Simulation summary

C6N6Se3 (P21/m) by rVV10 -> average first-shell bond length around the Se site 1.912 Å
monoclinic C<sub>10</sub>H<sub>10</sub>Cl<sub>4</sub>N<sub>2</sub>Pt (C2/m) by DD-PBE0 -> calculated direct band gap 3.019 eV